Q: What does r²SCAN give for cubic Np₄S₃O (Pm3̄m)?
A: The magnetic moment is 2.2 μB per atom.

Task: estimate the PBEsol result for a (001) film of Rh (about 9 Å thick, with Ni for the outermost Rh).
Answer: magnetic moment 0.4 μB per atom

Q: What does PBEsol+U give for orthorhombic CoAuK₂O₄ (Amm2)?
A: The magnetic moment is 0.5 μB per atom.

Q: What does PBEsol give for tetragonal Ir₂PuSi₂(100) (P4/nmm) (4.1 Å film) (remark: not the ground state)?
A: The magnetic moment is 1.1 μB per atom.

Task: estimate the TASK result for hexagonal FeNaH₃ (P6₃/mmc).
Answer: magnetic moment 0.5 μB per atom

Task: estimate the r²SCAN result for the (001) surface of NaFeGe2O6 (C2/c) (5.3 Å film) (remark: not the ground state).
Answer: magnetic moment 0.5 μB per atom

Task: estimate the PBEsol result for PuIn (P4/mmm).
Answer: magnetic moment 2.8 μB per atom

Task: estimate the HSE06 result for a (001) film of CrP4 (about 11 Å thick) (remark: doubtful).
Answer: magnetic moment 0.2 μB per atom

Task: estimate the mBEEF result for tetragonal MnScGe (I4/mmm).
Answer: magnetic moment 0.7 μB per atom

Task: estimate the r²SCAN+rVV10 result for cubic AlIrMn₂(110) (F4̄3m) (8.3 Å film).
Answer: magnetic moment 2.0 μB per atom

Task: estimate the vdW-DF-cx result for a two-dimensional crystal of monoclinic OsKOBr₄ (C2/m) (2 layers) (remark: doubtful).
Answer: magnetic moment 0.0 μB per atom

Q: What does N12 give for orthorhombic AlCr₅(010) (Cmmm) (12.1 Å film) (remark: doubtful)?
A: The magnetic moment is 0.3 μB per atom.

Task: estimate the r²SCAN result for rhombohedral NiPt₃ (R3̄m).
Answer: magnetic moment 0.4 μB per atom

Q: What does LDA give for tetragonal Mn₂TaHf(110) (P4/mmm) (4.3 Å film)?
A: The magnetic moment is 0.6 μB per atom.

Task: estimate the r²SCAN result for hexagonal Co₃FeSc₂(101̄0) (P6₃/mmc) (4.2 Å film).
Answer: magnetic moment 1.1 μB per atom

Q: What does HSE06 give for tetragonal Ni₃CoFe(100) (I4mm) (3.7 Å film) (remark: doubtful: the cells may be in different spin or electronic states, so their differences needn't come from the stated change)?
A: The magnetic moment is 1.6 μB per atom.